DFT results

| formula | symmetry | system | functional | energy released on H2 uptake [eV per molecule] | relative mass taken up as H2 in the first step [%] |
|---|---|---|---|---|---|
| Bi3 O11 Rh3 | Pn-3 | species: H2 | r2SCAN meta-GGA | 2.67 | 0.09 |
| Au2 Mg1 O4 | I41 | species: H2 | r2SCAN meta-GGA | 3.06 | 0.21 |